Computed values

TaNb5As3P3 (Cm), applied [010]–[001] shear of +2.4% by r2SCAN -> mean distance to the closest neighbouring atom 2.543 angstrom, smallest first-neighbour distance of niobium 2.518 angstrom, maximum first-shell Nb–neighbour separation r_max 2.664 angstrom
Cu3Se2 (Cmm2), -3.6% biaxial strain parallel to (001), zero out-of-plane strain by r2SCAN -> mean distance to the closest neighbouring atom 2.382 angstrom, smallest first-neighbour distance of copper 2.361 angstrom, maximum first-shell Cu–neighbour separation r_max 2.546 angstrom
defect chalcopyrite HgGa2Se4 (I-4), -3% biaxial strain in the (110) plane, other dimensions held by r2SCAN -> mean distance to the closest neighbouring atom 2.432 angstrom, smallest first-neighbour distance of gallium 2.391 angstrom, maximum first-shell Ga–neighbour separation r_max 2.409 angstrom
diyttrium triselenide (Y2Se3), 2D sheet by PBE -> mean distance to the closest neighbouring atom 2.815 angstrom, geometric thickness (center to center of the outermost atoms) 6.481 angstrom, lattice parameter a 4.151 angstrom, ⟨dNN⟩ (Y site, 6-fold coordination) 2.901 angstrom
VSnSe4, 2D sheet, biaxial in-plane strain ε = -0.8% by PBEsol -> mean distance to the closest neighbouring atom 2.511 angstrom, geometric thickness (center to center of the outermost atoms) 3.150 angstrom, smallest first-neighbour distance of selenium 2.454 angstrom, maximum first-shell Se–neighbour separation r_max 2.717 angstrom
ScLuBiAlO6 (R3), fixed ScGaBiAlO6 cell by PBE -> mean distance to the closest neighbouring atom 1.965 angstrom, ⟨dNN⟩ (Lu site, 6-fold coordination) 2.145 angstrom
Pb2ScNbO6 (P4/mmm), on the lattice of Ca2ScNbO6 by r2SCAN -> mean distance to the closest neighbouring atom 2.118 angstrom, ⟨dNN⟩ (Pb site, 4-fold coordination) 2.684 angstrom
Fe3Ni2 (C2/m), -2.25% uniaxial strain along [001], other dimensions held by PBEsol -> mean distance to the closest neighbouring atom 2.366 angstrom, smallest first-neighbour distance of nickel 2.366 angstrom, maximum first-shell Ni–neighbour separation r_max 2.789 angstrom
TaNb (Cmmm), applied [010]–[001] shear of +0.75% by PBEsol -> mean distance to the closest neighbouring atom 2.835 angstrom, smallest first-neighbour distance of tantalum 2.835 angstrom, maximum first-shell Ta–neighbour separation r_max 2.841 angstrom
indium monophosphide (InP) (P63mc), fixed InAs cell by r2SCAN -> mean distance to the closest neighbouring atom 2.640 angstrom, ⟨dNN⟩ (P site, 4-fold coordination) 2.643 angstrom
W2GeSi3 (Cmmm), -3% uniaxial strain along [100], other dimensions held by PBEsol -> mean distance to the closest neighbouring atom 2.596 angstrom, smallest first-neighbour distance of tungsten 2.581 angstrom, maximum first-shell W–neighbour separation r_max 2.660 angstrom
Ni3Zn (Pm-3m), fixed Ni3Si cell by PBEsol -> mean distance to the closest neighbouring atom 2.447 angstrom, ⟨dNN⟩ (Zn site, 12-fold coordination) 2.447 angstrom
ZnSiBr6, 2D sheet by PBEsol -> mean distance to the closest neighbouring atom 2.430 angstrom, geometric thickness (center to center of the outermost atoms) 2.833 angstrom, lattice parameter a 6.358 angstrom, ⟨dNN⟩ (Si site, 6-fold coordination) 2.408 angstrom
ZrRuN2 (P-6m2), fixed ZrTiN2 cell by PBE -> mean distance to the closest neighbouring atom 2.208 angstrom, ⟨dNN⟩ (Ru site, 6-fold coordination) 2.198 angstrom
Mn2Fe5 (R-3m), +4.5% axial strain along [0001] at fixed cross-section by PBE (remark: doubtful) -> mean distance to the closest neighbouring atom 2.447 angstrom, smallest first-neighbour distance of iron 2.447 angstrom, maximum first-shell Fe–neighbour separation r_max 2.539 angstrom
Ba2CaTi3O9 (Cmmm), applied [001]–[100] shear of +2.4% by PBEsol -> mean distance to the closest neighbouring atom 2.112 angstrom, smallest first-neighbour distance of titanium 1.942 angstrom, maximum first-shell Ti–neighbour separation r_max 1.998 angstrom
MgSnS2 (P4mm), fixed CdSnS2 cell by rev-vdW-DF2 -> mean distance to the closest neighbouring atom 2.598 angstrom, ⟨dNN⟩ (Mg site, 4-fold coordination) 2.521 angstrom
Cs2TaBiS6 (Fm-3m), fixed Cs2TaNbS6 cell by PBE -> mean distance to the closest neighbouring atom 2.605 angstrom, ⟨dNN⟩ (Bi site, 6-fold coordination) 2.581 angstrom
Ga3Al3P2As4 (P3m1), applied [1-100]–[0001] shear of +1.12% by PBEsol -> mean distance to the closest neighbouring atom 2.405 angstrom, smallest first-neighbour distance of gallium 2.369 angstrom, maximum first-shell Ga–neighbour separation r_max 2.454 angstrom
ZrTa2C3 (P21/m), +1% axial strain along [001] at fixed cross-section by r2SCAN -> mean distance to the closest neighbouring atom 2.251 angstrom, smallest first-neighbour distance of tantalum 2.234 angstrom, maximum first-shell Ta–neighbour separation r_max 2.270 angstrom
BaCaZrSnO6 (F-43m), fixed BaPbZrSnO6 cell by PBE -> mean distance to the closest neighbouring atom 2.254 angstrom, ⟨dNN⟩ (Ca site, 12-fold coordination) 2.949 angstrom
Fe3Ag3Ga2 (Pmmm), +1.12% shear strain between [010] and [001] by PBE -> mean distance to the closest neighbouring atom 2.658 angstrom, smallest first-neighbour distance of gallium 2.598 angstrom, maximum first-shell Ga–neighbour separation r_max 2.930 angstrom
manganese monotelluride (MnTe) (P63/mmc), +2% axial strain along [11-20] at fixed cross-section by PBEsol (remark: not the ground state; doubtful) -> mean distance to the closest neighbouring atom 2.777 angstrom, smallest first-neighbour distance of tellurium 2.777 angstrom, maximum first-shell Te–neighbour separation r_max 2.796 angstrom
EuYRu4Al6 (P6/mmm), applied [1-100]–[0001] shear of +2.25% by PBEsol -> mean distance to the closest neighbouring atom 2.621 angstrom, smallest first-neighbour distance of europium 3.130 angstrom, maximum first-shell Eu–neighbour separation r_max 3.403 angstrom
Cd4ZnSe5 (I-4m2), +1.6% axial strain along [001] at fixed cross-section by r2SCAN -> mean distance to the closest neighbouring atom 2.616 angstrom, smallest first-neighbour distance of zinc 2.506 angstrom, maximum first-shell Zn–neighbour separation r_max 2.506 angstrom
YScAlN3 (Imm2), +3.6% biaxial strain in the (001) plane, other dimensions held by r2SCAN -> mean distance to the closest neighbouring atom 2.204 angstrom, smallest first-neighbour distance of scandium 2.199 angstrom, maximum first-shell Sc–neighbour separation r_max 2.420 angstrom
Ga5AlP6 (Cm), applied [001]–[010] shear of +1.5% by PBE -> mean distance to the closest neighbouring atom 2.377 angstrom, smallest first-neighbour distance of gallium 2.377 angstrom, maximum first-shell Ga–neighbour separation r_max 2.392 angstrom
titanium(IV) oxide (TiO2) (P21/c), fixed HfO2 cell by PBEsol -> mean distance to the closest neighbouring atom 1.860 angstrom, ⟨dNN⟩ (Ti site, 7-fold coordination) 2.176 angstrom
Mg3PbS4 (Pm-3m), on the lattice of Mg3CdS4 by PBE -> mean distance to the closest neighbouring atom 2.655 angstrom, ⟨dNN⟩ (Pb site, 6-fold coordination) 2.655 angstrom
TaNb5N6 (Cm), +3% biaxial strain in the (001) plane, other dimensions held by PBE -> mean distance to the closest neighbouring atom 2.225 angstrom, smallest first-neighbour distance of tantalum 2.203 angstrom, maximum first-shell Ta–neighbour separation r_max 2.268 angstrom
iridium monosilicide (IrSi) (P213), fixed NiSi cell by PBEsol -> mean distance to the closest neighbouring atom 2.356 angstrom, ⟨dNN⟩ (Ir site, 7-fold coordination) 2.394 angstrom
Sn7Si9 (P3m1), fixed Ge7Si9 cell by r2SCAN -> mean distance to the closest neighbouring atom 2.355 angstrom, ⟨dNN⟩ (Sn site, 4-fold coordination) 2.547 angstrom